Calculated properties

| formula | symmetry | theory | ΔE_f [eV per atom] |
|---|---|---|---|
| O5 Sb1 V1 | C2/c | r2SCAN+U | -1.9 |